Computed values

* Mg2HgCd3S3Te3 (P31m): vdW-DF-C09 ΔH_f -0.7 eV per atom
* TaAu (Cmme): hybrid DFT (HSE06) ΔH_f -0.1 eV per atom
* InBi2Te (P-1, #2): hybrid DFT (HSE06) (remark: doubtful: it includes the strain energy of another functional's geometry) ΔH_f -0.1 eV per atom
* ScTiNi4Al2 (P4/mmm, #123): PET-OMat-S (machine-learned potential) ΔH_f -0.6 eV per atom